With rev-vdW-DF2, we obtain for HF on the (0001) surface of ruthenium precovered with 5.9 iodine atoms per nm² (1.02 nm² cell) a q_ads (Bader) of -0.06 e, a ΔΦ (after minus before adsorption) of 0.00 eV and an ω_max of the adsorbate (harmonic) of 3409 cm^-1.
With rev-vdW-DF2, we obtain for the Al(CH3CH(CH2)CH3)I surface species on Al3Sc(111) whose outermost layer consists of Al and Sc atoms a q_ads (Bader) of -0.42 e, an adsorption-induced work function shift Δφ for a surface area of 1.16 nm² per adsorbate of -0.13 eV and an ω_max of the adsorbate (harmonic) of 3003 cm^-1.
Calculations on Ru(chd) adsorbed on Al-terminated RuAl(100) precovered with 9.3 Al per nm² (1.07 nm² cell, chd: 1,3-cyclohexadiene) with rev-vdW-DF2 yield a q_ads (Bader) of -2.66 e, a ΔΦ (after minus before adsorption) of -0.39 eV and an ω_max of the adsorbate (harmonic) of 3090 cm^-1.
Calculations on amorphous SiO2 bearing 4.1 OH per nm², with adsorbed SiH3Cl (coverage 0.69 per nm², intact) with r2SCAN+rVV10 (remark: one small patch, and a learned potential made the glass; the surface is metastable, as it has a lower form) yield an adsorbate net charge from Bader analysis of 0.01 e and an adsorbate-induced shift of the vacuum level of -0.01 eV.
With rev-vdW-DF2, we obtain for CH3CH2C adsorbed on the (10-12) facet of TaSi2 with Si as the terminating layer a q_ads (Bader) of -1.65 e, an adsorption-induced work function shift Δφ for a surface area of 1.53 nm² per adsorbate of -0.16 eV and an ω_max of the adsorbate (harmonic) of 3006 cm^-1.
Calculations on SiH2CH3 adsorbate on the silicon-terminated (111) face of TiSi2 in the C54 structure with rev-vdW-DF2 yield a q_ads (Bader) of -0.01 e, an adsorption-induced work function shift Δφ for a surface area of 1.36 nm² per adsorbate of -0.34 eV and an ω_max of the adsorbate (harmonic) of 3026 cm^-1.
With rev-vdW-DF2, we obtain for SiH3SiH2 adsorbed on Rh(111) precovered with 1.9 acac per nm² (1.57 nm² cell, acac: acetylacetonate) (remark: a bond is so stretched that an adsorbate may be little more than its pieces; an adsorbed state may be short-lived) a q_ads (Bader) of 1.56 e, a ΔΦ (after minus before adsorption) of -0.22 eV and an ω_max of the adsorbate (harmonic) of 2121 cm^-1.
Calculations on amorphous InGaZnO4 bearing 6.9 OH per nm², with adsorbed MoF6 (coverage 0.86 per nm², intact) with r2SCAN+rVV10 (remark: one small patch, and a learned potential made the glass; the surface is metastable, as it has a lower form; at best metastable, as a reacted form is lower in r2SCAN+rVV10; a bond of the surface opens) yield an adsorbate net charge from Bader analysis of -0.73 e and an adsorbate-induced shift of the vacuum level of 1.15 eV.
With rev-vdW-DF2, we obtain for CCHO adsorbed on Mo(321) a q_ads (Bader) of -1.62 e, an adsorption-induced work function shift Δφ for a surface area of 1.11 nm² per adsorbate of 0.06 eV and an ω_max of the adsorbate (harmonic) of 2991 cm^-1.
Calculations on CH3C(C)(CH2)NH2 adsorbed on Mo/N-terminated β-Mo2N(001) with rev-vdW-DF2 yield a q_ads (Bader) of -1.18 e, an adsorption-induced work function shift Δφ for a surface area of 1.08 nm² per adsorbate of -0.55 eV and an ω_max of the adsorbate (harmonic) of 3415 cm^-1.
With rev-vdW-DF2, we obtain for SiC/RhAl(110) with mixed Al/Rh termination a q_ads (Bader) of -1.04 e, an adsorption-induced work function shift Δφ for a surface area of 1.01 nm² per adsorbate of -0.07 eV and an ω_max of the adsorbate (harmonic) of 834 cm^-1.
With rev-vdW-DF2, we obtain for SiOC(CH3)(CHC(CH3)(O)) adsorbed on the Si termination of IrSi(011) (unit cell with b < a < c) a q_ads (Bader) of -0.37 e, an adsorption-induced work function shift Δφ for a surface area of 1.57 nm² per adsorbate of -0.23 eV and an ω_max of the adsorbate (harmonic) of 3059 cm^-1.
With r2SCAN+rVV10, we obtain for (1,5-cyclooctadiene)(ethylcyclopentadienyl)iridium adsorbed on Ir(111), with a quarter layer of O in fcc hollows (2×2) (coverage 0.98 per nm², intact) an adsorbate net charge from Bader analysis of 0.40 e and a change in surface work function due to the adsorbate of -1.95 eV.
With r2SCAN+rVV10, we obtain for amorphous Al2O3 bearing 7.2 OH per nm², with adsorbed Co(CO)3(NO) (coverage 0.90 per nm², intact) (remark: one small patch, and a learned potential made the glass; the surface is metastable, as it has a lower form) an adsorbate net charge from Bader analysis of -0.03 e and an adsorbate-induced shift of the vacuum level of -0.14 eV.
Calculations on CH2CHCH adsorbed on the (111) facet of NiSi2 with Si as the terminating layer with rev-vdW-DF2 yield a q_ads (Bader) of -1.25 e, an adsorption-induced work function shift Δφ for a surface area of 1.15 nm² per adsorbate of -0.34 eV and an ω_max of the adsorbate (harmonic) of 3005 cm^-1.
With rev-vdW-DF2, we obtain for tmm adsorbed on Cu(111) (tmm: trimethylenemethane) a q_ads (Bader) of -0.41 e, an adsorption-induced work function shift Δφ for a surface area of 0.9 nm² per adsorbate of -0.54 eV and an ω_max of the adsorbate (harmonic) of 3077 cm^-1.
Calculations on HfCl4 adsorbed on hydroxylated tetragonal SrTiO3(001), SrO-terminated, with 3.3 OH bridging two Sr and 3.3 lattice OH per nm² (coverage 0.83 per nm², intact) with r2SCAN+rVV10 (remark: the real surface's reconstruction is left out; the surface is metastable, as it has a lower form; a bond of the surface opens) yield an adsorbate net charge from Bader analysis of -0.36 e and an adsorbate-induced shift of the vacuum level of 2.39 eV.
Calculations on CH2CHC adsorbed on Mo/Si-terminated tetragonal MoSi2(110) with rev-vdW-DF2 yield a q_ads (Bader) of -1.71 e, an adsorption-induced work function shift Δφ for a surface area of 1.25 nm² per adsorbate of -0.12 eV and an ω_max of the adsorbate (harmonic) of 3109 cm^-1.
With rev-vdW-DF2, we obtain for CH3N(CH3)CH2CN(CH3)CH3 on Co(0001) a q_ads (Bader) of -0.39 e, an adsorption-induced work function shift Δφ for a surface area of 0.85 nm² per adsorbate of -1.78 eV and an ω_max of the adsorbate (harmonic) of 3005 cm^-1.
With rev-vdW-DF2, we obtain for adsorbed Al(CH3)I on Al-terminated θ-CuAl2(001) a q_ads (Bader) of 0.11 e, an adsorption-induced work function shift Δφ for a surface area of 1.46 nm² per adsorbate of 0.21 eV and an ω_max of the adsorbate (harmonic) of 3013 cm^-1.
Calculations on CH3 on the bare CoSi2(111) surface, terminated by a complete Si-Co-Si trilayer (coverage 0.91 per nm², intact) with r2SCAN+rVV10 yield an adsorbate net charge from Bader analysis of -0.63 e, a change in surface work function due to the adsorbate of -0.27 eV and an adsorbate magnetic moment, Hirshfeld spin analysis, magnitude of 0.00 μB.
Calculations on AlH2(N(CH3)3)(ads) on Ni(111) with rev-vdW-DF2 yield a q_ads (Bader) of 1.07 e, an adsorption-induced work function shift Δφ for a surface area of 0.85 nm² per adsorbate of -2.68 eV and an ω_max of the adsorbate (harmonic) of 3040 cm^-1.
Calculations on EtCOOH adsorbed on β-Si3N4(0001) with 6.0 NH2 and 6.0 NH per nm² (coverage 0.67 per nm², intact) with r2SCAN+rVV10 yield an adsorbate net charge from Bader analysis of -0.11 e and an adsorbate-induced shift of the vacuum level of 0.41 eV.
With r2SCAN+rVV10, we obtain for W(CO)6 adsorbed on hydroxylated anatase TiO2(001), with 4.7 terminal OH per nm² (coverage 0.78 per nm², intact) (remark: the real surface's reconstruction is left out) an adsorbate net charge from Bader analysis of -0.01 e and an adsorbate-induced shift of the vacuum level of -0.08 eV.